Calculated properties

According to DFT-PBEsol, VCu2Al (Fm-3m) has a volume of 12.7 Å³ per atom.

At the MACE-MPA-0 (machine-learned potential) level, monoclinic ordered Sr₁.₅Ca₀.₅Bi₃ (C2) shows a shear modulus (Hill average) of 14.89 GPa, a Young's modulus (Hill average) of 39.25 GPa, a highest zone-centre vibration of the computed cell of 128.8 cm⁻¹, an energy of mixing from Ca2Bi3 and Sr2Bi3 in the Immm structure of 2.308 meV/atom, a Poisson's ratio (Hill average) of 0.318 and a longitudinal speed of sound in a polycrystal of 2.789 km/s.

According to DFT-r2SCAN, tetragonal Sr₂Cr₃As₂O₂ (I-4m2) has a magnetic moment of 0.36 μB per atom.

According to PET-OMat-S (machine-learned potential), rhombohedral ZnAl₄As₄S (R3m) (+2.4% biaxial (0001) strain at constant perpendicular cell length) has an energy relative to the unstrained cell of 12.78 meV/atom and a mean in-plane stress, positive in tension of 3.520 GPa.